Simulation summary

Within optB88-vdW, the (001) surface of diamond-cubic Ge [Fd-3m] (9.9 Å film, hydrogen-capped) (remark: doubtful: it includes the strain energy of another functional's geometry) is found to have a surface energy relative to the bulk and H2 molecules of 0.593 J/m².